Calculated properties

At the rev-vdW-DF2//r2SCAN+rVV10 level, MoCl5 adsorbed on a full inhibitor layer of ethanol (bound by EtOH → C2H5O* + ½ H2; 5.4 per nm²) on clean Co(0001) surface (A = 1.47 nm² per cell) (remark: not checked against measurements; it binds more strongly between the inhibitors; the adsorbed precursor is ionized, so this holds only at about one per cell) shows a molecular adsorption energy (negative if bound) of -1.49 eV. At the r2SCAN+rVV10 level, H2O adsorbed on a full inhibitor layer of HCOOH (bound by HCOOH → CHO2* + ½ H2; 7.4 per nm²) on bare W(110) (1.48 nm² cell) (remark: this method missed its lab check on layers' densities and losses) shows a molecular adsorption energy (negative if bound) of -0.64 eV. According to rev-vdW-DF2//r2SCAN+rVV10, H2O adsorbed on a full inhibitor layer of butanoic acid (bound by nPrCOOH + NH2* → C4H7O2* + NH3; 4.3 per nm²) on amorphous Si$_{3}$N$_{4}$ with 4.3×10¹⁴ cm⁻² NH$_{2}$ and 4.3×10¹⁴ cm⁻² NH (A = 1.16 nm² per cell) (remark: r2SCAN+rVV10 missed its lab check on layers' densities and losses; one patch of a glass that a learned potential made; the slab has a lower form) has a molecular adsorption energy (negative if bound) of -0.61 eV. According to ωB97M-V//r2SCAN+rVV10, bis(cyclopentadienyl)dihydridomolybdenum adsorbed on a full inhibitor layer of acetic acid (bound by AcOH + OH* → C2H3O2* + H2O; 3.4 per nm²), less one molecule per cell, on amorphous SiO$_{2}$ with 4.1×10¹⁴ OH/cm² (A = 1.45 nm² per cell) (remark: not checked against measurements; one patch of a glass that a learned potential made; the slab has a lower form) has a molecular adsorption energy (negative if bound) of -0.74 eV. According to r2SCAN+rVV10, H2 adsorbed on AlN(0001), with NH2 on three in four of the top Al atoms and NH3 on the rest, carrying the product of Ru(dmbd)(CO)3 → Ru(dmbd)(CO)2* + CO (A = 1.00 nm² per cell) (remark: not checked against measurements; the polar slab has an unscreened field; the precursor's own reaction is doubtful) has a molecular adsorption energy (negative if bound) of -0.08 eV. According to optB88-vdW//r2SCAN+rVV10, trihydrido(trimethylamine)aluminium adsorbed on a full inhibitor layer of butanethiol (bound by BuSH → C4H9S* + ½ H2; 5.6 per nm²) on bare TiN(100) (1.78 nm² cell) (remark: not checked against measurements; the reference layer relaxed to a lower form) has a molecular adsorption energy (negative if bound) of -0.39 eV. At the RPBE//r2SCAN+rVV10 level, H2O adsorbed on a full inhibitor layer of CF3COOH (bound by CF3COOH → C2O2F3* + ½ H2; 6.1 per nm²) on clean Cu(111) surface (A = 1.48 nm² per cell) (remark: r2SCAN+rVV10 missed its lab check on layers' densities and losses; includes a rearrangement of the surface) shows a molecular adsorption energy (negative if bound) of 0.26 eV. According to HSE06-D3(BJ)//r2SCAN+rVV10, MoO2Cl2 adsorbed on a full inhibitor layer of trimethoxy(phenyl)silane (bound by SiPh(OMe)3 + H* → SiC8H11O2* + CH4O; 1.8 per nm²) on amorphous Al$_{2}$O$_{3}$ with 7.2×10¹⁴ OH/cm² (A = 1.11 nm² per cell) (remark: not checked against measurements; one patch of a glass that a learned potential made; the slab has a lower form) has a molecular adsorption energy (negative if bound) of -0.93 eV. At the ωB97M-V//r2SCAN+rVV10 level, bis(ethylcyclopentadienyl)ruthenium adsorbed on a full inhibitor layer of aniline (bound by aniline + OH* → C6H6N* + H2O; 4.6 per nm²), less one molecule per cell, on hydroxylated monoclinic HfO$_{2}$($\bar{1}$11) surface with 2.3 terminal and 2.3 bridging OH groups per nm² (A = 1.31 nm² per cell) (remark: not checked against measurements) shows a molecular adsorption energy (negative if bound) of -0.95 eV. At the r2SCAN+rVV10 level, HfCl4 adsorbed on a full inhibitor layer of butyl(dimethylamino)dimethylsilane (bound by SiMe2(nBu)(NMe2) → SiC8H20N* + ½ H2; 1.9 per nm²), less one molecule per cell, on clean Ru(0001) surface (A = 1.57 nm² per cell) (remark: not checked against measurements) shows a molecular adsorption energy (negative if bound) of -3.36 eV. At the r2SCAN+rVV10 level, MoCl5 adsorbed on (2×1)-reconstructed Si$_{0.5}$Ge$_{0.5}$(100) with each dimer atom capped by one H (A = 1.22 nm² per cell) (remark: not checked against measurements; one random arrangement of the alloy) shows a molecular adsorption energy (negative if bound) of -0.83 eV. According to r2SCAN+rVV10, MoCl5 adsorbed on a full inhibitor layer of butylphosphonic acid (bound by BuPO3H2 → PC4H10O3* + ½ H2; 5.2 per nm²), less one molecule per cell, on distorted cubic TaN(100), bare (A = 1.54 nm² per cell) (remark: not checked against measurements; the adsorbed precursor is ionized, so this holds only at about one per cell; the ideal slab's distortion is peculiar to this cell; the reference layer relaxed to a lower form) has a molecular adsorption energy (negative if bound) of -2.45 eV.